Ga₃AlTeSe₃ in #156, pressure: 1 GPa
functional: r2SCAN+D3(BJ)
calculated band-gap energy: 0.91 eV

Ti₅Ir intermetallic in #65
functional: PBEsol
average volume per atom: 15.5 A^3/atom

AuSi (gold silicide) in #194
functional: HSE06
bulk elastic modulus: 114 GPa

KYIn₂I₆ (potassium yttrium indium iodide) in #146
functional: r2SCAN
average volume per atom: 46.7 A^3/atom